r2SCAN ΔSCF on r2SCAN+rVV10 geometries predicts that an O atom (bonded to H and C, and to Zn of the surface; donating an H bond to O) of intact adsorbed EtOH on fluorinated w-ZnO(10-10), 11.9 F nm⁻² (at a coverage of 0.75/nm²) (remark: its lab check passed, but had no case like this; the surface is metastable, as it has a lower form) has an O 1s binding energy (referenced to the vacuum level of the adsorbate-free surface, calibrated to one measured line) of 538.77 eV, a ΔEB(O 1s) relative to the substrate line of 1.60 eV, an initial-state term of ΔEB(O 1s) relative to the substrate line of 0.05 eV and a final-state contribution to the O 1s core-level shift relative to the substrate peak of 1.55 eV.
PBEsol on HSE06 geometries gives a nearest-neighbor Zn_{Al}–Zr_{Al} pair in wurtzite aluminum nitride (#186) (charge +1, spin 1/2, about Cs symmetry, nucleus: Al with 4 N at 1.87 to 1.90 Å, 1.9 Å from the atom with the most spin, mean of 2 alike) a ²⁷Al CQ of 4.19 MHz and an integrated spin magnetization in the atom's Voronoi volume of 0.000 electrons.
DFT (r2SCAN) gives an O atom (bonded to 2 In and 1 Ga at 1.88 to 2.09 Å) in amorphous InGaO_x (In/Ga = 1/5) (pristine, quenched model 3) (remark: such values missed their lab check; a learned potential made the glass) a nuclear quadrupole coupling constant C_Q of ¹⁷O of 6.15 MHz and a quadrupole asymmetry parameter η of 0.42.
r2SCAN on r2SCAN+rVV10 geometries predicts that a Si atom (bonded to 4 O, and to O of the surface) of intact adsorbed Si(OEt)4 on bare monoclinic HfO2(001) (coverage 0.95 per nm²) (remark: the surface is metastable, as it has a lower form; partly dissociated, with a bond stretched by over 18%; at best metastable, as a reacted form is lower) has a Bader charge on Si in the ground state of 3.19 e, a Bader charge of Si with the core hole (hole charge included) of 3.31 e and an extra electrons in the adsorbate's Bader volumes with the core hole relative to the ground state (overestimate of charge transfer) of 0.30.
PBEsol on r2SCAN geometries predicts that one impact of a neutral 50 eV Ar atom on clean Cu(111) (incidence along the surface normal, lateral distance 0.71 Å to one Cu at the top and 1.90 Å to another Cu at the top, slab temperature 0 K) (remark: not checked against measurements; one trajectory, not a mean) has an energy of the relaxed post-impact slab and all outgoing species at rest, relative to the initial slab plus the isolated projectile of 1.93 eV.
optB88-vdW//rev-vdW-DF2 gives the decomposition of surface-bound SiH3Cl to surface-bound SiH3 and Cl on Si-terminated IrSi(011) (b < a < c) bearing an Si precoverage of 7.6 per nm² (1.57 nm² of surface per periodic cell) (remark: not checked against measurements; the surface itself rearranges) a reaction energy for separately adsorbed reactants and products of -0.93 eV.
HSE06 on r2SCAN geometries gives an O atom (bonded to 2 In, 1 Ga and 1 Zn; 2.57 Å from the defect) at an O vacancy with one H 2.8 Å away (charge -1; as H on metal; the missing O was bonded to 2 In, 1 Ga and 1 Zn; the metals nearest to the vacant site are In at 1.5 Å, In at 2.1 Å, Zn at 2.2 Å, Ga at 2.2 Å and Ga at 3.4 Å) in amorphous In-Ga-Zn-O (In:Ga:Zn = 3:1:2) (remark: such values missed their lab check; a learned potential made the glass; metals trap two of the electrons, and in HSE06 such forms are almost never as stable as charge +1) a nuclear quadrupole coupling constant C_Q of ¹⁷O of -2.64 MHz.
r2SCAN+rVV10 gives a supported Fe_2 cluster on a single layer of MoTe2 (no reaction with the surface) (remark: this method missed its lab check; an atom lies within the surface; rests on an intact structure that is metastable against reacting with the surface) a heaped or upright form energy, taken relative to the flat-lying form of -1.14 eV.
HSE06 ΔSCF on r2SCAN+rVV10 geometries gives a C atom (in C12H29N3Ta; bonded to 2 H, N and C; one of 4 alike) of the adsorbed product of the step O-H* + Ta(NtBu)(NEt2)3 → O-Ta(NtBu)(NEt2)2* + HNEt2 on hydroxylated monoclinic ZrO2(001), with 7.5 bridging OH per nm² (coverage 0.93 per nm²) (remark: its lab check passed, but had no case like this; the product may have lower forms) a C 1s binding energy (referenced to the vacuum level of the adsorbate-free surface, calibrated to one measured line) of 290.23 eV.
r2SCAN+rVV10 predicts that Hf0.5Zr0.5O2:S in the polar Pca21 orthorhombic phase, 1.56% anion-site substitution (fully relaxed, one Hf16Zr16O63S SQS, uniform switching through the tetragonal P4_2/nmc structure) has a volume per cation site (TS) of 34.02 Å3 and a theoretical band gap (at the transition state) of 3.9 eV.
HSE06-D3(BJ)//r2SCAN+rVV10 with a CCSD(T) cluster correction gives the etch step (*Si)2(*SiH)Si• + Br2(g) → (*Si)2(*SiH)SiBr + Br(g) (the dangling bond taking Br from Br2) on H-terminated Si(100)-(2×1) (one H per dimer atom) (computational cell spanning 1.18 nm² in the surface plane) (remark: not checked against measurements; its electronic state is in doubt; without the halogen atom's spin-orbit coupling) a reaction energy from separated reactants to adsorbed products of -1.97 eV.
DFT-LDA gives zinc blende AlN with Be on 12.5% of the cation sites and Zr on 12.5% of the cation sites (stress-free, one quasi-random Al36Be6Zr6N48 cell) (remark: not checked against measurements) a unit-cell parameter a of 4.373 angstrom.
transition-state theory with Eckart tunneling on PBE0-D3(BJ)//ωB97X-D3(BJ) gives the gas-phase oxidative addition of CH4 to Co(CH2CHCH2)(CO)2 to form CoH(CH2CHCH2)(CH3)(CO)2 (remark: the same calculation in ωB97M-V missed its lab check on rates; may be far slower at low pressure) a log10 k_HPL at 100 °C (k in cm³/molecule/s) of -31.4, a log10 k_HPL at 200 °C (k in cm³/molecule/s) of -27.6, a log10 k_HPL at 300 °C (k in cm³/molecule/s) of -25.0 and a log10 k_HPL at 400 °C (k in cm³/molecule/s) of -23.2.
r2SCAN+rVV10 gives the reaction B-O + H2S → B-SH + H-O of one molecule with one B-O bond in amorphous Si28B6P4O75 (BPSG, 3 B : 2 P : 14 Si) (at one 1.36 Å bond picked for a low product, with the attacked B bonded to 3 O, and the leaving O to 1 B and 1 Si at an angle of 149° to the bond, before the molecule comes) (remark: the glass is a bond-switching model) a net Bader charge of the boron atom under attack of 2.44 e and a net Bader charge on the departing O of -1.63 e.
hybrid DFT (HSE06) gives N on O's site near the interface of amorphous Al2O3 on amorphous InGaZnO4 (2.7 Å into the amorphous InGaZnO4 from interface 2, at a site bonded to 1 Ga + 2 In + 1 Zn, Fermi level at the VBM of amorphous InGaZnO4, against N2 molecules and O2 molecules) (remark: one site in one model; the defect moves or rebonds away from this site; not converged with the cell's size; an unsure charge correction; not checked against measurements) a formation energy, charge state +5 of -5.91 eV and a formation energy, charge state +4 of -4.58 eV.
optB88-vdW//rev-vdW-DF2 gives the elementary step CH2CNCCH* → CHCN* + CH2C* on CoSi2(110) with mixed Co/Si termination (remark: not checked against measurements) a reaction energy for separately adsorbed reactants and products of 0.16 eV.
r2SCAN+rVV10 on rescaled rev-vdW-DF2 geometries gives Ni-substituted C54-TiSi2(131) (one Ti site, 2.8 Å below the Si/Ti-terminated surface) (crystal axes a, b, c in order of increasing length) (remark: the same calculation in rev-vdW-DF2 missed its lab check on pure metals) a formation energy of substitutional Ni with respect to elemental solid Ti and ferromagnetic bulk Ni of 2.14 eV and a segregation energy ΔE_seg referenced to a like site 4.6 Å beneath the surface (negative values favour this site) of 0.19 eV.
r2SCAN on HSE06 geometries gives silicon on the carbon site next to vanadium incorporated on the silicon sublattice in 4H-silicon carbide (4H, charge +2, S=1/2, C_h and Si_h sites, nearly Cs-symmetric) a total carbon spin population of 0.12 electrons, a total silicon spin population of 0.05 electrons and a total vanadium spin population of 0.84 electrons.
transition-state theory on r2SCAN+rVV10 predicts that one CO2 molecule in TiSi2O6 in the amorphous state (at one cell's bottleneck, in a ring of 3 Ti, 3 Si and 6 O atoms, centred 2.28 Å from the nearest atom of the undisturbed glass, closest contact O to O 2.58 Å) (remark: not checked against measurements; a learned potential made the glass; for the intact gas, which may also react with the glass; uncertain by an order of magnitude or more; a real film may be far more permeable) has a log10 permeability coefficient (mol m⁻¹ s⁻¹ Pa⁻¹) for that cell at 200 °C, dilute gas of -24.5, a log10 permeability coefficient (mol m⁻¹ s⁻¹ Pa⁻¹) for that cell at 400 °C, dilute gas of -21.9 and a log10 permeability coefficient (mol m⁻¹ s⁻¹ Pa⁻¹) for that cell at 900 °C, dilute gas of -19.2.
PBE0-D3(BJ)/SMD//B3LYP-D4 gives the reaction of F⁻ and NH4⁺ with Ge(GeH3)3-GeH3 in water breaking the Ge-Ge bond (cluster model of Ge) (1 M pre-complexed etchant, +3 explicit H2O, direct reaction, no adduct formed) (remark: this method missed its lab check; no saddle was found, so a constrained structure stands in for it) a relative Gibbs free energy of TS1 (Ge-F bond making, Ge-Ge bond breaking, 25 °C, separated reactants = 0) of 157.9 kJ mol⁻¹.
DFT (r2SCAN) gives an H atom (neighbours Ga at 1.68 Å (which has 4 O), Ga at 1.81 Å (4 O); nearest O at 2.44 and 2.45 Å) at interstitial H (charge -1; as H on metal; nearest metals Ga at 1.7 Å, Ga at 1.8 Å, Ga at 2.8 Å, Ga at 3.0 Å and Ga at 3.6 Å) in amorphous GaZnO_x (Ga/Zn = 5/1) (remark: such values missed their lab check, which had only other elements; a learned potential made the glass; usually not the lowest form at this charge; includes a lasting rearrangement of the glass) a ²H C_Q of 0.067 MHz and a quadrupole asymmetry parameter η of 0.14.
PBEsol ΔSCF on r2SCAN+rVV10 geometries predicts that an O atom (bonded to Mo) of intact adsorbed MoO2Cl2 on pristine bixbyite-type Y2O3(111) (at a coverage of 0.52/nm²) (remark: its lab check passed, but had no case like this; partly dissociated, with a bond stretched by over 18%; at best metastable, as a reacted form is lower; less sure, as electrons probably drifted into a level that the hole pulls down) has an O 1s binding energy (referenced to the vacuum level of the adsorbate-free surface, calibrated to one measured line) of 536.13 eV and a ΔEB(O 1s) relative to the substrate line of 2.08 eV.
DFT (r2SCAN) gives an O atom (bonded to 1 Ga and 3 Zn; 2.88 Å from the defect) at an O vacancy (charge +2; the missing O was bonded to 1 Ga and 3 Zn; nearest metals Zn at 2.5 Å, Zn at 2.7 Å, Zn at 2.8 Å, Zn at 2.9 Å and Ga at 3.0 Å) in amorphous Ga-Zn oxide (Ga:Zn = 1:2) (remark: not checked against measurements; a learned potential made the glass; includes a lasting rearrangement of the glass; without the cell's charged background, about 0.2 eV higher per unit of positive charge; with the core hole its sign may differ) a ΔEB(O 1s, initial state) with respect to the pristine-film O average of -0.05 eV and an initial-state O 1s core-level binding energy shift relative to the same atom in the defect-free structure of -0.22 eV.
HSE06 on r2SCAN geometries predicts that an O atom (bonded to 1 In and 2 Ga at 1.84 to 2.09 Å) in amorphous InGaO_x (In/Ga = 2/1) (pristine, quenched model 4) (remark: such values missed their lab check; a learned potential made the glass) has a nuclear quadrupole coupling constant C_Q of ¹⁷O of 4.78 MHz.